Calculated properties

HSE predicts that Ta2VW3 (P4/mmm) has a volume of 16.0 Å³ per atom.
GGA-PBEsol predicts that Zn4CoMn5 (#123) has a formation energy of 0.09 eV per atom.
r2SCAN+D3(BJ) predicts that C5H3Cl2HgI2Bi (#15) has a hole mass (harmonic mean over directions) of 2.996 m_e.
SevenNet-l3i5 (machine-learned potential) predicts that PtNi3Co4 (#10) has a formation energy of 0.00 eV per atom.
RPA@PBEsol gives Ru4TaGe3 (#139) (remark: doubtful: it includes the strain energy of another functional's geometry) a formation energy of -0.30 eV per atom.
PBEsol+D3(BJ) predicts that AlAgSTe (#5) (C2 ordering) (remark: doubtful: it includes the strain energy of another functional's geometry) has a formation energy of -0.44 eV per atom.
DD-r2SCANH gives K3AsP2 (#15) (uniaxial strain ∥ [100]: -0.8%) a calculated band gap of 1.39 eV.
rev-vdW-DF2 predicts that COSe (R3m) (at 1 GPa) (remark: doubtful) has a mean electron effective mass of 1.84 electron masses.
PET-OMat-S (machine-learned potential) gives Mn4CaBaSb4 (#6) (remark: doubtful: it relaxed to a cell whose proportions differ from the given one's by over 8%; without LO-TO splitting) a highest zone-center phonon frequency of 235 cm⁻¹.
PET-OMAD-S (machine-learned potential) gives Ga4Al2As3Bi3 (#156) a lowest optical phonon at the zone centre (negative if imaginary) of 22.35 cm⁻¹.
EAM (force field) gives CuAg8 (#12) ((100)-plane biaxial strain: +3%) a volume of 17.1 Å³ per atom.
In the lab, Cr2N (P-31m) shows a formation enthalpy of -131.8 kJ/mol (298.15 K). RPA@r2SCAN gives beta-Cr2N (P-31m) a formation energy of -0.39 eV per atom.
v2-sregTM predicts that CoTi3S6 (#146) (ordering with R3 symmetry, 55% of pairs unlike) has a largest spin moment on one atom of 1.775 μB.
GGA-PBEsol predicts that Zr2LaNaO6 (#146) has an elastic constant C33 of 179.1 GPa, a Poisson's ratio (Hill average) of 0.289, a longitudinal speed of sound in a polycrystal of 6.479 km/s, a transverse speed of sound in a polycrystal of 3.530 km/s and an elastic Debye temperature of 492.9 K.
r2SCANh predicts that PbBPO5 (P3121) (at 6 GPa) has a calculated smallest direct gap of 6.206 eV.
WC gives A-type lanthanum sesquioxide (remark: doubtful) a mean electron effective mass of 1.37 electron masses.
r²SCAN gives Ti3Ba4Se10 (#139) a density of states within about 0.4 eV of the Fermi level of 0.235 states/eV per atom.
HSE12 gives InCa2 (#189) (in the unit cell of Sr2In) an elastic constant C33 of 18.71 GPa, an elastic constant C44 of 15.03 GPa, a Poisson's ratio (Hill average) of 0.114, a longitudinal speed of sound in a polycrystal of 3.240 km/s, a transverse speed of sound in a polycrystal of 2.138 km/s and an elastic Debye temperature of 202.5 K.
In the lab, unstrained RhMo (phase not stated) shows a band gap of 0 eV (a metal, no gap). vdW-DF3-opt2 predicts that B19 RhMo ((100)-plane biaxial strain: +1%) has a calculated band gap of 0.00 eV.
GGA-PBEsol predicts that PdEuGe3 (#107) has a volume of 19.5 Å³ per atom.
r2SCAN+D3(BJ) predicts that C7H8O2Te (#2) (pressure: 4 GPa) has a longest distance from O to its first shell of neighbours of 1.423 Å and a change in volume of -17.06 %.
LDA (VWN) gives B3 beryllium monosulfide a mean electron effective mass of 0.36 electron masses.
GGA-PBEsol predicts that Au2Cu2O3 (I41/amd) (on the lattice of Ag2Cu2O3) has a spin polarisation near the Fermi level of 4.45 %.
HSE gives IrLi2AgH6 (#164) a lattice constant a of 4.781 Å, a lattice constant c of 5.442 Å, a density of 4.934 g/cm³, a mean distance to the nearest neighbour of 1.794 Å, a shortest distance from Li to its first shell of neighbours of 2.015 Å and a longest distance from Li to its first shell of neighbours of 2.015 Å.